DFT results

With HSE, we obtain for La3SbAs2 (Immm, #71) (remark: without LO-TO splitting) a top optical phonon of 160 cm-1.
With GGA-PBEsol, we obtain for CoIr3Sb4Se4 (R3, #146) (at the lattice parameters of CoIr3Sb4Te4) (remark: without LO-TO splitting) a top optical phonon of 215 cm-1.